Simulation summary

Formula  Space group  Method  Minimum optical phonon frequency ω_min at the Γ point (imaginary modes negative) [cm⁻¹]
ordered Zr₀.₅Hf₀.₅O₂  P4/mmm  MACE-MPA-0 (machine-learned potential)  -200.3
Nb2 Ta1 Ti1  Pmmm  PET-OMAD-S (machine-learned potential)  86.78